Simulation summary

A Ga atom (bonded to 4 O; 2.71 Å from the defect) at interstitial H (charge -1; as H on metal; nearest metals In at 1.8 Å, In at 2.0 Å, Ga at 2.7 Å, Zn at 2.7 Å and Zn at 3.0 Å) in non-crystalline InGaZnO<sub>4</sub> was studied in DFT-r2SCAN (remark: such values missed their lab check; a learned potential made the glass; usually not the lowest form at this charge; includes a lasting rearrangement of the glass; the sign means little, as η is near 1), where its ⁷¹Ga quadrupole coupling constant (C_Q) equals 14.4 MHz and its electric-field-gradient (EFG) asymmetry η equals 0.96.